Calculated properties

## H2 adsorbed on OH-terminated amorphous SiO2 (4.1 OH nm⁻²), non-dissociative adsorption, θ = 0.69 nm⁻²
r2SCAN+rVV10 results
remark: one small patch, and a learned potential made the glass; the surface is metastable, as it has a lower form
surface deformation energy: 0.00 eV
energy cost of distorting the adsorbate from its free geometry to its adsorbed geometry: 0.00 eV
adsorbate-surface interaction energy E_int at the adsorbed geometry: -0.11 eV
non-local dispersion part of the adsorption energy: -0.04 eV
ZPE change on adsorption: 0.07 eV
maximum harmonic frequency of the adsorbate: 4345 cm⁻¹

## AlEt3 adsorbed on amorphous Al2O3 with 7.2 F per nm², coverage 0.90 per nm², intact
r2SCAN+rVV10 results
remark: partly dissociated, with a bond stretched by over 18%; one small patch, and a learned potential made the glass; the surface is metastable, as it has a lower form; a bond of the surface opens
surface deformation energy: 1.90 eV
energy cost of distorting the adsorbate from its free geometry to its adsorbed geometry: 3.27 eV
adsorbate-surface interaction energy E_int at the adsorbed geometry: -6.84 eV
non-local dispersion part of the adsorption energy: -0.38 eV